First-principles data

NbNi2Si2 (I4/mmm) by GGA-PBE => magnetization M 0.00 μB per atom
SbS2 (C2/m) by r²SCAN => ε∞ 8.30
YScRu4B4 (F222) by r²SCAN => formation energy per atom -0.57 eV atom⁻¹
CsHgCl3 (P3221) by HSE06 => calculated bandgap 2.23 eV
LiCuO2 (P21/c) by G0W0 with the Wannier-Mott model (from r2SCAN) => lowest direct excitonic transition energy from G₀W₀ and the Bethe–Salpeter equation 1.68 eV
Tl3(TeO3)F (R3) by r²SCAN => formation energy per atom -1.20 eV atom⁻¹
NiAs-type CrSe (P63/mmc) by r2SCAN+rVV10 => D_calc 5.72 g/cm^3, signed distance to the hull of all other phases (positive above) 42 meV atom⁻¹, energy of cohesion 3.91 eV atom⁻¹, DOS at the Fermi level 0.31 per eV per atom [experimental value: density 6.1 g/cm³ (hexagonal, 298 K)]
GaB2F7 (P1) by r2SCAN+rVV10 => formation energy per atom -2.79 eV atom⁻¹